With DFT-r2SCAN, we obtain for an O atom (bonded to 1 In and 3 Zn; 3.33 Å from the defect) at an O vacancy (charge +2; the missing O was bonded to 1 In and 3 Zn; nearest metals Zn at 2.0 Å, Zn at 2.5 Å, In at 2.5 Å, Zn at 2.9 Å and Zn at 3.2 Å) in underdense amorphous InGaZnO4 of density 4.75 g/cm³ (remark: not checked against measurements; a learned potential made the glass; without the cell's charged background, about 0.2 eV higher per unit of positive charge; with the core hole its sign may differ) an initial-state O 1s core-level binding energy shift relative to the O average in the defect-free film of 0.48 eV and an initial-state ΔBE(O 1s) vs. the same atom without the defect of 0.01 eV.

With DFT-r2SCAN, we obtain for an O atom (bonded to 4 Zn; 3.15 Å from the defect) at an O vacancy holding one H (charge -1; as H on metal; the missing O was bonded to 4 Zn; nearest metals Zn at 1.6 Å, Zn at 1.8 Å, Zn at 2.1 Å, Zn at 2.3 Å and Zn at 3.1 Å) in amorphous Ga-Zn oxide (Ga:Zn = 1:5) (remark: not checked against measurements; a learned potential made the glass; it may ionize in a larger cell; metals trap two of the electrons, and in HSE06 such forms are almost never as stable as charge +1; without the cell's charged background, about 0.2 eV higher per unit of positive charge; with the core hole its sign may differ) an initial-state O 1s core-level binding energy shift relative to the O average in the defect-free film of 0.41 eV and an initial-state ΔBE(O 1s) vs. the same atom without the defect of -0.13 eV.

Calculations on an O atom (bonded to 3 In and 1 Zn; 3.49 Å from the defect) at an O vacancy holding one H (charge -1; as H on metal; the missing O was bonded to 3 In; nearest metals In at 2.0 Å, In at 2.1 Å, In at 2.3 Å, In at 3.1 Å and In at 3.3 Å) in amorphous In-Ga-Zn-O (In:Ga:Zn = 4:1:1) with DFT-r2SCAN (remark: not checked against measurements; a learned potential made the glass; metals trap two of the electrons, and in HSE06 such forms are almost never as stable as charge +1; includes a lasting rearrangement of the glass; without the cell's charged background, about 0.2 eV higher per unit of positive charge; with the core hole its sign may differ) yield an initial-state O 1s core-level binding energy shift relative to the O average in the defect-free film of 0.16 eV and an initial-state ΔBE(O 1s) vs. the same atom without the defect of 0.00 eV.

With DFT-r2SCAN, we obtain for an O atom (bonded to 3 In; 3.22 Å from the defect) at an O vacancy (charge 0; the missing O was bonded to 3 In and 1 Ga; nearest metals In at 1.9 Å, In at 2.1 Å, In at 2.4 Å, Ga at 2.4 Å and Ga at 3.7 Å) in amorphous In-Ga-Zn oxide (In:Ga:Zn = 3:2:1) (remark: not checked against measurements; a learned potential made the glass; it may ionize in a larger cell; with the core hole its sign may differ) an initial-state O 1s core-level binding energy shift relative to the O average in the defect-free film of -1.16 eV and an initial-state ΔBE(O 1s) vs. the same atom without the defect of 0.00 eV.

With DFT-r2SCAN, we obtain for an O atom (bonded to 1 In and 3 Zn; 2.51 Å from the defect) at an O vacancy holding two H (charge 0; as two H on metals; the missing O was bonded to 2 In and 1 Zn; nearest metals Zn at 2.0 Å, In at 2.2 Å, In at 2.5 Å, Zn at 2.7 Å and In at 3.5 Å) in a-InZnO (In:Zn = 5:1) (remark: not checked against measurements; a learned potential made the glass; includes a lasting rearrangement of the glass; with the core hole its sign may differ) an initial-state O 1s core-level binding energy shift relative to the O average in the defect-free film of 0.26 eV and an initial-state ΔBE(O 1s) vs. the same atom without the defect of 0.02 eV.

With DFT-r2SCAN, we obtain for an O atom (bonded to 1 In, 1 Ga and 1 Zn; 3.63 Å from the defect) at an O vacancy (charge +2; the missing O was bonded to 1 In and 2 Ga; nearest metals Ga at 1.9 Å, In at 2.0 Å, Ga at 2.2 Å, In at 2.9 Å and Ga at 3.6 Å) in amorphous In-Ga-Zn-O (In:Ga:Zn = 2:3:1) (remark: not checked against measurements; a learned potential made the glass; includes a lasting rearrangement of the glass; without the cell's charged background, about 0.2 eV higher per unit of positive charge; with the core hole its sign may differ) an initial-state O 1s core-level binding energy shift relative to the O average in the defect-free film of 0.43 eV and an initial-state ΔBE(O 1s) vs. the same atom without the defect of 0.44 eV.

Calculations on an O atom (bonded to 3 In; 3.31 Å from the defect) (the higher in shift of 2 such) at interstitial H (charge +1; as a hydroxyl; nearest metals In at 2.7 Å, In at 2.7 Å, In at 2.7 Å, In at 3.2 Å and In at 3.8 Å) in a-In2O3 with DFT-r2SCAN (remark: not checked against measurements; a learned potential made the glass; the structure isn't a minimum in HSE06; without the cell's charged background, about 0.2 eV higher per unit of positive charge; with the core hole its sign may differ) yield an initial-state O 1s core-level binding energy shift relative to the O average in the defect-free film of -0.19 eV and an initial-state ΔBE(O 1s) vs. the same atom without the defect of 0.32 eV.

With DFT-r2SCAN, we obtain for an O atom (neighbours Ga at 1.81 Å (which has 4 O), Ga at 1.85 Å (4 O), In at 2.31 Å (3 O); 3.57 Å from the defect) at an O vacancy holding one H (charge -1; as H on metal; the missing O was bonded to 1 In, 1 Ga and 1 Zn; nearest metals In at 1.6 Å, Zn at 1.9 Å, Ga at 2.1 Å, Ga at 3.1 Å and Ga at 3.3 Å) in amorphous In-Ga-Zn-O (In:Ga:Zn = 1:2:1) (remark: not checked against measurements; a learned potential made the glass; it may ionize in a larger cell; metals trap two of the electrons, and in HSE06 such forms are almost never as stable as charge +1; includes a lasting rearrangement of the glass; without the cell's charged background, about 0.2 eV higher per unit of positive charge; with the core hole its sign may differ) an initial-state O 1s core-level binding energy shift relative to the O average in the defect-free film of -0.20 eV and an initial-state ΔBE(O 1s) vs. the same atom without the defect of -0.80 eV.

With DFT-r2SCAN, we obtain for an O atom (bonded to 2 In and 2 Zn; 3.79 Å from the defect) at an O vacancy (charge 0; the missing O was bonded to 1 In and 3 Zn; nearest metals Zn at 1.5 Å, Zn at 2.0 Å, Zn at 2.4 Å, In at 2.5 Å and Zn at 3.1 Å) in amorphous In-Zn oxide (In:Zn = 1:5) (remark: not checked against measurements; a learned potential made the glass; with the core hole its sign may differ) an initial-state O 1s core-level binding energy shift relative to the O average in the defect-free film of 0.25 eV and an initial-state ΔBE(O 1s) vs. the same atom without the defect of 0.10 eV.

With DFT-r2SCAN, we obtain for an O atom (neighbours Ga at 1.88 Å (which has 5 O), Zn at 1.91 Å (4 O), Zn at 1.98 Å (5 O), Zn at 2.34 Å (5 O)) in amorphous Ga-Zn oxide (Ga:Zn = 1:1) (defect-free, quenched sample 4) (remark: not checked against measurements; a learned potential made the glass) an initial-state O 1s core-level binding energy shift relative to the O average in the defect-free film of -0.19 eV.

Calculations on an O atom (neighbours Ga at 1.84 Å (which has 4 O), Zn at 1.88 Å (4 O), Zn at 1.90 Å (4 O)) in a-GaZnO (Ga:Zn = 1:2) (quenched, defect-free, sample ID 5) with DFT-r2SCAN (remark: not checked against measurements; a learned potential made the glass) yield an initial-state O 1s core-level binding energy shift relative to the O average in the defect-free film of -0.04 eV.

With DFT-r2SCAN, we obtain for an O atom (bonded to 1 In, 1 Ga and 1 Zn; 2.03 Å from the defect) at interstitial H (charge +1; as a hydroxyl; nearest metals Zn at 2.5 Å, In at 2.5 Å, In at 2.8 Å, In at 2.9 Å and Ga at 2.9 Å) in amorphous In-Ga-Zn-O (In:Ga:Zn = 3:1:2) (remark: not checked against measurements; a learned potential made the glass; without the cell's charged background, about 0.2 eV higher per unit of positive charge; with the core hole its sign may differ) an initial-state O 1s core-level binding energy shift relative to the O average in the defect-free film of -0.07 eV and an initial-state ΔBE(O 1s) vs. the same atom without the defect of 0.21 eV.